Q: What does r²SCAN+rVV10 give for GeTeSe glass (atomic ratio Ge:Te:Se = 35:35:30) (remark: a learned potential made the glass)?
A: The harmonic heat capacity (500 K) is 0.262 J/(g K) and the harmonic heat capacity (600 K) is 0.263 J/(g K).

Q: What does r²SCAN give for a-B₅Co₈₉P₆ (remark: a learned potential made the glass; some cells are partly ordered)?
A: The harmonic heat capacity (100 K) is 0.235 J/(g K), the harmonic heat capacity (150 K) is 0.321 J/(g K), the harmonic heat capacity (200 K) is 0.368 J/(g K), the harmonic heat capacity (250 K) is 0.395 J/(g K), the harmonic heat capacity (300 K) is 0.411 J/(g K) and the harmonic heat capacity (400 K) is 0.429 J/(g K).

Q: What does r²SCAN+rVV10 give for Hf18.4Al12.4Ti4.6O64.6 glass (remark: a learned potential made the glass)?
A: The harmonic heat capacity (500 K) is 0.445 J/(g K) and the harmonic heat capacity (600 K) is 0.463 J/(g K).

Task: estimate the r²SCAN+rVV10 result for amorphous Hf68Ta32 oxide (remark: a learned potential made the glass).
Answer: harmonic heat capacity (500 K) 0.326 J/(g K) and harmonic heat capacity (600 K) 0.338 J/(g K)

Task: estimate the r²SCAN+rVV10 result for Zn20.6Ge11.5W6.1O61.8 glass (remark: a learned potential made the glass).
Answer: harmonic heat capacity (500 K) 0.513 J/(g K) and harmonic heat capacity (600 K) 0.531 J/(g K)

Task: estimate the r²SCAN+rVV10 result for amorphous In35Zn26W20Sn19 oxide (remark: a learned potential made the glass).
Answer: harmonic heat capacity (100 K) 0.167 J/(g K), harmonic heat capacity (150 K) 0.240 J/(g K), harmonic heat capacity (200 K) 0.295 J/(g K), harmonic heat capacity (250 K) 0.335 J/(g K), harmonic heat capacity (300 K) 0.365 J/(g K) and harmonic heat capacity (400 K) 0.404 J/(g K)

Task: estimate the r²SCAN+rVV10 result for Ti23.3Nb3Te6.6O67.2 glass (remark: a learned potential made the glass).
Answer: harmonic heat capacity (500 K) 0.666 J/(g K) and harmonic heat capacity (600 K) 0.690 J/(g K)

Task: estimate the r²SCAN+rVV10 result for BN:H glass (37 at.% B, 31 at.% N and 32 at.% H, 2.618 g/cc) (remark: a learned potential made the glass; the glass is under strong stress).
Answer: harmonic heat capacity (500 K) 1.58 J/(g K) and harmonic heat capacity (600 K) 1.81 J/(g K)

Q: What does r²SCAN+rVV10 give for In22.7Ga11.7Sn4.7O60.9 glass (remark: a learned potential made the glass)?
A: The harmonic heat capacity (500 K) is 0.455 J/(g K) and the harmonic heat capacity (600 K) is 0.468 J/(g K).

Q: What does r²SCAN+rVV10 give for Al26.4Y13.6O60 glass (remark: a learned potential made the glass)?
A: The harmonic heat capacity (100 K) is 0.212 J/(g K), the harmonic heat capacity (150 K) is 0.342 J/(g K), the harmonic heat capacity (200 K) is 0.450 J/(g K), the harmonic heat capacity (250 K) is 0.536 J/(g K), the harmonic heat capacity (300 K) is 0.602 J/(g K) and the harmonic heat capacity (400 K) is 0.690 J/(g K).

Task: estimate the r²SCAN+rVV10 result for Ge2Si5Se3 glass (remark: a learned potential made the glass).
Answer: harmonic heat capacity (500 K) 0.453 J/(g K) and harmonic heat capacity (600 K) 0.460 J/(g K)

Task: estimate the r²SCAN+rVV10 result for Y–Al–O–N glass (32.3 at.% Y, 8.6 at.% Al, 55 at.% O and 4.1 at.% N) (remark: a learned potential made the glass).
Answer: harmonic heat capacity (500 K) 0.556 J/(g K) and harmonic heat capacity (600 K) 0.573 J/(g K)

Q: What does r²SCAN+rVV10 give for Si–La–Al–O–N glass (21.1 at.% Si, 13.6 at.% La, 3 at.% Al, 53 at.% O and 9.4 at.% N) (remark: a learned potential made the glass)?
A: The harmonic heat capacity (100 K) is 0.194 J/(g K), the harmonic heat capacity (150 K) is 0.288 J/(g K), the harmonic heat capacity (200 K) is 0.362 J/(g K), the harmonic heat capacity (250 K) is 0.423 J/(g K), the harmonic heat capacity (300 K) is 0.472 J/(g K) and the harmonic heat capacity (400 K) is 0.542 J/(g K).

Task: estimate the r²SCAN+rVV10 result for Sn28.6Zn7.1O64.3 glass (remark: a learned potential made the glass).
Answer: harmonic heat capacity (100 K) 0.164 J/(g K), harmonic heat capacity (150 K) 0.244 J/(g K), harmonic heat capacity (200 K) 0.307 J/(g K), harmonic heat capacity (250 K) 0.353 J/(g K), harmonic heat capacity (300 K) 0.388 J/(g K) and harmonic heat capacity (400 K) 0.432 J/(g K)

Task: estimate the r²SCAN+rVV10 result for GeTeS glass (atomic ratio Ge:Te:S = 20:45:35) (remark: a learned potential made the glass; the alloy has partly unmixed).
Answer: harmonic heat capacity (100 K) 0.198 J/(g K), harmonic heat capacity (150 K) 0.236 J/(g K), harmonic heat capacity (200 K) 0.258 J/(g K), harmonic heat capacity (250 K) 0.270 J/(g K), harmonic heat capacity (300 K) 0.278 J/(g K) and harmonic heat capacity (400 K) 0.287 J/(g K)

Task: estimate the r²SCAN+rVV10 result for SbSeS glass (atomic ratio Sb:Se:S = 17:73:10) (remark: a learned potential made the glass).
Answer: harmonic heat capacity (500 K) 0.300 J/(g K) and harmonic heat capacity (600 K) 0.302 J/(g K)

Task: estimate the r²SCAN result for CoFeYB glass (atomic ratio Co:Fe:Y:B = 74:11:10:5) (remark: a learned potential made the glass).
Answer: harmonic heat capacity (100 K) 0.238 J/(g K), harmonic heat capacity (150 K) 0.313 J/(g K), harmonic heat capacity (200 K) 0.352 J/(g K), harmonic heat capacity (250 K) 0.374 J/(g K), harmonic heat capacity (300 K) 0.387 J/(g K) and harmonic heat capacity (400 K) 0.401 J/(g K)

Q: What does r²SCAN+rVV10 give for Si–Sr–O–N glass (35 at.% Si, 7.2 at.% Sr, 19.1 at.% O and 38.7 at.% N) (remark: a learned potential made the glass)?
A: The harmonic heat capacity (500 K) is 0.804 J/(g K) and the harmonic heat capacity (600 K) is 0.857 J/(g K).

Task: estimate the r²SCAN+rVV10 result for Ca15.5B15.1Al12.5O56.9 glass (remark: a learned potential made the glass).
Answer: harmonic heat capacity (500 K) 0.993 J/(g K) and harmonic heat capacity (600 K) 1.05 J/(g K)

Task: estimate the r²SCAN+rVV10 result for C:H glass (92 at.% C and 8 at.% H, 2.359 g/cc) (remark: a learned potential made the glass).
Answer: harmonic heat capacity (100 K) 0.119 J/(g K), harmonic heat capacity (150 K) 0.264 J/(g K), harmonic heat capacity (200 K) 0.432 J/(g K), harmonic heat capacity (250 K) 0.608 J/(g K), harmonic heat capacity (300 K) 0.778 J/(g K) and harmonic heat capacity (400 K) 1.08 J/(g K)

Q: What does r²SCAN+rVV10 give for amorphous C75H25 at 1.807 g/cm³ (remark: a learned potential made the glass)?
A: The harmonic heat capacity (500 K) is 1.48 J/(g K) and the harmonic heat capacity (600 K) is 1.69 J/(g K).

Q: What does r²SCAN+rVV10 give for Si–Al–O–N glass (21.3 at.% Si, 18.9 at.% Al, 37.7 at.% O and 22.1 at.% N) (remark: a learned potential made the glass)?
A: The harmonic heat capacity (100 K) is 0.208 J/(g K), the harmonic heat capacity (150 K) is 0.371 J/(g K), the harmonic heat capacity (200 K) is 0.516 J/(g K), the harmonic heat capacity (250 K) is 0.639 J/(g K), the harmonic heat capacity (300 K) is 0.740 J/(g K) and the harmonic heat capacity (400 K) is 0.889 J/(g K).

Task: estimate the r²SCAN+rVV10 result for Al28.6Zr7.6Ti1.9O61.9 glass (remark: a learned potential made the glass).
Answer: harmonic heat capacity (100 K) 0.201 J/(g K), harmonic heat capacity (150 K) 0.348 J/(g K), harmonic heat capacity (200 K) 0.475 J/(g K), harmonic heat capacity (250 K) 0.577 J/(g K), harmonic heat capacity (300 K) 0.657 J/(g K) and harmonic heat capacity (400 K) 0.765 J/(g K)

Q: What does r²SCAN+rVV10 give for Si–Ca–O–N glass (29.3 at.% Si, 13.8 at.% Ca, 26.2 at.% O and 30.8 at.% N) (remark: a learned potential made the glass)?
A: The harmonic heat capacity (500 K) is 0.909 J/(g K) and the harmonic heat capacity (600 K) is 0.963 J/(g K).

Q: What does r²SCAN+rVV10 give for amorphous Si86Ca8B6 oxynitride with 35% N (remark: a learned potential made the glass)?
A: The harmonic heat capacity (100 K) is 0.229 J/(g K), the harmonic heat capacity (150 K) is 0.380 J/(g K), the harmonic heat capacity (200 K) is 0.511 J/(g K), the harmonic heat capacity (250 K) is 0.624 J/(g K), the harmonic heat capacity (300 K) is 0.720 J/(g K) and the harmonic heat capacity (400 K) is 0.865 J/(g K).

Q: What does r²SCAN+rVV10 give for Hf25.8Ti5.5Sr3.1O65.6 glass (remark: a learned potential made the glass)?
A: The harmonic heat capacity (500 K) is 0.360 J/(g K) and the harmonic heat capacity (600 K) is 0.372 J/(g K).

Task: estimate the r²SCAN+rVV10 result for In26Al6.3Ga4.3Sn2.8O60.6 glass (remark: a learned potential made the glass).
Answer: harmonic heat capacity (100 K) 0.174 J/(g K), harmonic heat capacity (150 K) 0.255 J/(g K), harmonic heat capacity (200 K) 0.318 J/(g K), harmonic heat capacity (250 K) 0.365 J/(g K), harmonic heat capacity (300 K) 0.400 J/(g K) and harmonic heat capacity (400 K) 0.444 J/(g K)

Task: estimate the r²SCAN+rVV10 result for Si27.8Sr8.3O63.9 glass (remark: a learned potential made the glass; the cells have voids).
Answer: harmonic heat capacity (100 K) 0.255 J/(g K), harmonic heat capacity (150 K) 0.378 J/(g K), harmonic heat capacity (200 K) 0.477 J/(g K), harmonic heat capacity (250 K) 0.558 J/(g K), harmonic heat capacity (300 K) 0.626 J/(g K) and harmonic heat capacity (400 K) 0.727 J/(g K)

Task: estimate the r²SCAN result for FeSiB glass (atomic ratio Fe:Si:B = 67:9:24) (remark: a learned potential made the glass).
Answer: harmonic heat capacity (100 K) 0.230 J/(g K), harmonic heat capacity (150 K) 0.341 J/(g K), harmonic heat capacity (200 K) 0.412 J/(g K), harmonic heat capacity (250 K) 0.458 J/(g K), harmonic heat capacity (300 K) 0.489 J/(g K) and harmonic heat capacity (400 K) 0.526 J/(g K)

Q: What does r²SCAN+rVV10 give for Si19.2Al10.3P4.8O65.8 glass (remark: a learned potential made the glass)?
A: The harmonic heat capacity (500 K) is 0.975 J/(g K) and the harmonic heat capacity (600 K) is 1.04 J/(g K).

Q: What does r²SCAN+rVV10 give for Zr19Si8.7Hf5.7O66.7 glass (remark: a learned potential made the glass)?
A: The harmonic heat capacity (500 K) is 0.532 J/(g K) and the harmonic heat capacity (600 K) is 0.554 J/(g K).

Q: What does r²SCAN+rVV10 give for GeSbTeSe glass (atomic ratio Ge:Sb:Te:Se = 35:14:22:29) (remark: a learned potential made the glass)?
A: The harmonic heat capacity (100 K) is 0.202 J/(g K), the harmonic heat capacity (150 K) is 0.232 J/(g K), the harmonic heat capacity (200 K) is 0.246 J/(g K), the harmonic heat capacity (250 K) is 0.253 J/(g K), the harmonic heat capacity (300 K) is 0.257 J/(g K) and the harmonic heat capacity (400 K) is 0.261 J/(g K).